At the r²SCAN+rVV10 level, Sr2Zn2Bi3 (Cmcm) shows a Sr 4d PDOS at E<sub>F</sub> (states/eV/Sr atom) of 0.11, a Zn 3d PDOS at E<sub>F</sub> (states/eV/Zn atom) of 0.003, a Bi 6s PDOS at E<sub>F</sub> (states/eV/Bi atom) of 0.017 and a Bi 6p PDOS at E<sub>F</sub> (states/eV/Bi atom) of 0.21.
At the r2SCAN meta-GGA level, CuNi<sub>4</sub>Ti (F-43m, no. 216) shows a Ti 3d PDOS at E<sub>F</sub> (states/eV/Ti atom) of 0.41, a Ni 3d PDOS at E<sub>F</sub> (states/eV/Ni atom) of 0.68 and a Cu 3d PDOS at E<sub>F</sub> (states/eV/Cu atom) of 0.060.
According to r²SCAN+rVV10, NiSr<sub>2</sub>Ba (Cmcm, no. 63) has a Ba 5d PDOS at E<sub>F</sub> (states/eV/Ba atom) of 0.64, a Sr 4d PDOS at E<sub>F</sub> (states/eV/Sr atom) of 0.44 and a Ni 3d PDOS at E<sub>F</sub> (states/eV/Ni atom) of 0.18.
According to r2SCAN meta-GGA, AlAg<sub>6</sub> (C2/m, no. 12) has an Ag 4d PDOS at E<sub>F</sub> (states/eV/Ag atom) of 0.044 and an Al 3p PDOS at E<sub>F</sub> (states/eV/Al atom) of 0.51.
According to r2SCAN meta-GGA, NiAs-type aluminum arsenide has an Al 3p PDOS at E<sub>F</sub> (states/eV/Al atom) of 0.035, an As 4s PDOS at E<sub>F</sub> (states/eV/As atom) of 0.001 and an As 4p PDOS at E<sub>F</sub> (states/eV/As atom) of 0.19.
At the r2SCAN meta-GGA level, Cu<sub>2</sub>Pt<sub>9</sub>Pd (P4/mmm, no. 123) shows a Pd 4d PDOS at E<sub>F</sub> (states/eV/Pd atom) of 0.80, a Pt 5d PDOS at E<sub>F</sub> (states/eV/Pt atom) of 0.90 and a Cu 3d PDOS at E<sub>F</sub> (states/eV/Cu atom) of 0.28.
At the r²SCAN+rVV10 level, CrZr3Te8 (R-3m) shows a Cr 3d PDOS at E<sub>F</sub> (states/eV/Cr atom) of 0.12, a Zr 4d PDOS at E<sub>F</sub> (states/eV/Zr atom) of 0.18, a Te 5s PDOS at E<sub>F</sub> (states/eV/Te atom) of 0.003 and a Te 5p PDOS at E<sub>F</sub> (states/eV/Te atom) of 0.29.
At the r2SCAN meta-GGA level, ScBaF<sub>6</sub> (R-3m, no. 166) shows a Ba 5d PDOS at E<sub>F</sub> (states/eV/Ba atom) of 0.009, a Sc 3d PDOS at E<sub>F</sub> (states/eV/Sc atom) of 0.028 and a F 2p PDOS at E<sub>F</sub> (states/eV/F atom) of 0.77.